compound	symmetry	case	functional	quadrupole coupling eQVzz/h of ⁶⁷Zn [MHz]	net spin on the atom (in its Voronoi cell) [electrons]
wurtzite zinc monoxide	P6_3mc	C-for-O substitution (C(O)), charge -1, spin 1/2, about C1 symmetry, nucleus: Zn with 1 C at 1.97 Å and 3 O at 2.00 to 2.04 Å, 1.97 Å from the atom with the most spin	DD-PBE0 on HSE06 geometries	-16.9	0.055